Simulation summary

When TaCl5 over Ru(0001) partly covered by a (2×2) O adlayer of one-quarter monolayer in hcp threefold hollows (coverage 0.99 per nm², intact) is calculated with r2SCAN+rVV10, the shortest Cl(adsorbate)-Ru(surface) bond length is 2.48 Å, the shortest Ta(adsorbate)-O(surface) bond length is 2.01 Å and the largest change in d(Ta–Cl) from the free to the adsorbed molecule is 0.368 Å.